DFT-LDA gives cubic lead hafnate (space group Pm-3m) a lowest zone-center optical phonon frequency (negative if imaginary) of -122.7 cm⁻¹, a mean clamped-ion dielectric constant of 6.654, a zero-frequency electronic refractive index (directional average) of 2.579 and an optical anisotropy Δn (n_e − n_o) of 0.000.
r2SCAN meta-GGA predicts that Al3As2Sb (space group P3m1) has a lowest zone-center optical phonon frequency (negative if imaginary) of 57.48 cm⁻¹.
Experimentally, YCl3 (CrCl3 type, C2/m) has a formation enthalpy of -232.7 kcal/mol (298 K). rev-vdW-DF2 gives yttrium chloride (space group P6_3/m) (remark: doubtful: it includes the strain energy of another functional's geometry) a formation energy per atom of -2.53 eV/atom.
MACE-MPA-0 (machine-learned potential) predicts that Fe2PtNi (space group Pmmm) has a formation energy per atom of -0.14 eV/atom.